Simulation summary

compound; case; theory; remark; result
Mg:HfO₂, monoclinic P21/c, with Mg on 3.12% of cation sites, compensating V_O on 1.56% and uncompensated V_O on 1.56% of O sites; fully relaxed, single Hf₃₁MgO₆₂ SQS; GGA-PBEsol; not checked against measurements; theoretical bandgap (counting any defect levels) 1.92 eV
cleavage of adsorbed CH₃CH₂I to adsorbed CH₂CH₂I plus adsorbed H on Mo(110) precovered to 1.1 PhMe per nm²; slab cell with a surface area of 1.75 nm²; RPBE//rev-vdW-DF2; "not checked against measurements; an adsorbed state may be short-lived"; energy of reaction with all species adsorbed separately 0.41 eV
3C-SiC; P–vacancy defect pair (P_Si–Vac_C), 3C polytype, charge +2, spin 1/2, about C3v symmetry, nucleus: Si with 4 C at 1.88 to 1.89 Å, 4.43 Å from the atom with the most spin, mean of 3 alike; HSE; -; "net spin within the atom's Voronoi cell 0.002 electrons; N_s↑ − N_s↓ in the atom's PAW sphere 0.001 electrons; site-projected net spin of p character (PAW sphere) 0.001 electrons"
reaction Rh(EtCp)(CO)2* → Rh(cyclo[C(CHCH3)CHCHCHCH])(CO)2* + H* on Rh(111) precovered with 1.3 (EtCp) per nm²; slab cell with a surface area of 1.57 nm²; rev-vdW-DF2; -; "d_TS(C-H), breaking bond 1.55 Å; magnitude of the imaginary frequency at the transition state in the rigid-slab approximation 922 cm-1; net Bader charge of the adsorbate at the transition state -0.37 e; ZPE(TS) − ZPE(reactant state) -0.18 eV"
gaseous YCl2(PMe3); name: dichloro(trimethylphosphine)yttrium; ωB97M-V//ωB97X-D3(BJ); "not checked against measurements; a ground state's spin is unsure"; adiabatic EA (anion relaxes to weakly associated fragments) 0.80 eV
bare Co(0001); "C atom (bonded to 2 H, C and Al; C-C 1.53 Å, C-Al 2.03 Å) of intact adsorbed AlEt3, coverage 1.19 per nm²"; r²SCAN ΔSCF on r²SCAN+rVV10 geometries; "not checked against measurements; partly dissociated, with a bond stretched by over 18%; at best metastable, as a reacted form is lower"; "core-level C 1s binding-energy shift (relative to C bonded to 2 H, C and Al in gaseous AlEt3, after adding the adsorbate-free surface's work function) -1.17 eV; initial-state part of the C 1s shift (relative to C bonded to 2 H, C and Al in gaseous AlEt3, after adding the adsorbate-free surface's work function) 1.50 eV; final-state (screening) part of the C 1s shift (relative to C bonded to 2 H, C and Al in gaseous AlEt3, after adding the adsorbate-free surface's work function) -2.67 eV"
non-crystalline GeS₂; reaction S-S + HBr → S-Br + H-S of one molecule with one S-S bond, d(S–S) = 2.06 Å for a single typical bond, attacked S: 1 S, 1 Ge, leaving S: 1 S, 1 Ge, 102° to the bond; rev-vdW-DF2 on r²SCAN+rVV10 geometries; "barely checked against measurements; a learned potential made the glass; probably about 0.2 eV too low, to judge by coupled cluster on molecules; the highest of 2 saddles; a higher saddle may lie on the way"; "energy of the transition state with respect to the separated reactants (free molecule and glass) 0.91 eV; reaction barrier measured from the molecule's most stable state beside the bond 1.43 eV"
one Co adatom on free-standing monolayer 1T-PtSe₂ with one Pt vacancy; at the saddle point for penetration through the sheet; r²SCAN+rVV10; the top is a crossing of two electronic states; "out-of-plane position relative to the sheet centre plane 2.40 Å; energy penalty for distorting the sheet 0.23 eV"
gas-phase dissociation MgCp(SiMe3)⁻ → Mg(SiMe3)⁻ + Cp; -; ωB97M-V//ωB97X-D3(BJ); "not checked against measurements; the ion is at best metastable"; energy change on dissociation at 0 K 2.64 eV
reaction IrCl(CO)₃* → IrCl(CO)₂* + CO* on Al/Ir-terminated IrAl(110) precovered with 2.0 CH₃CH(CH₂)CH₃ per nm²; slab cell with a surface area of 1.02 nm²; RPBE//rev-vdW-DF2; "the clean surface's value is doubtful; further bonds break past the saddle"; ΔΔE_TS (covered − clean, each vs. gas phase) 0.37 eV
Ru(0001) surface with a (2×2) overlayer of O in hcp hollows at 0.25 ML coverage; band of the symmetric N-C stretch of CH3 bonded to N (4 modes per cell) at the reacting site after the step Hf(NMe2)4 → Hf(NMe2)3* + NMe2*, 1.0 nm² per periodic cell; rev-vdW-DF2; the product may have lower forms; average length of the bonds undergoing the stretching vibration 1.465 Å
aqueous conversion of [Mn(C6H4O2)2(H2O)]²⁻ (distorted trigonal bipyramidal, sextet, ligand bound by 4 phenolic O) to [Mn(C6H4O2)2(H2O)2]²⁻ (square pyramidal, sextet, ligand bound by 3 phenolic O); "balanced by liquid water; ligand, in any protonation state: catecholate"; r²SCAN-D4/SMD//B3LYP-D4 with no outer waters; not checked against measurements; standard Gibbs energy change at 25 °C 9.9 kJ mol⁻¹
amorphous In-Ga-O with In:Ga = 3:1; Ga atom (bonded to 4 O at 1.85 to 1.90 Å), melt-quench model no. 8, without defects; r²SCAN; "such values missed their lab check; a learned potential made the glass"; "⁷¹Ga C_Q 21.5 MHz; quadrupolar asymmetry parameter η_Q 0.11"
bare WC(0001), ending in W; ordered monolayer of the amine C8H19N (R-NH2 → RNH2*, R = octyl), packing density 4.55 molecules/nm², 1 per supercell; optB88-vdW on rev-vdW-DF2 geometries; not checked against measurements; ΔE_rxn per molecule (vs uncoated surface + gas, negative if favourable) -1.98 eV
amorphous In-Zn-O with In:Zn = 1:3; "O atom (bonded to 4 Zn; 3.94 Å from the defect) at an O vacancy holding one H (charge +1; as H on metal; the missing O was bonded to 4 Zn; nearest metals Zn at 1.9 Å, Zn at 2.0 Å, Zn at 2.0 Å, Zn at 3.0 Å and Zn at 3.5 Å)"; LAK on r²SCAN geometries; "such values missed their lab check; a learned potential made the glass"; ¹⁷O quadrupolar coupling constant C_Q -1.83 MHz
the reaction Si2H6* → SiH3SiH2* + H* on Ni/Si-terminated NiSi(111) precovered with 6.9 Cl per nm²; 1.16 nm² cell; optB88-vdW//rev-vdW-DF2; "not checked against measurements; the layer rearranges into a higher form than its reference, and a lower one may exist"; energy of reaction with all species adsorbed separately -0.19 eV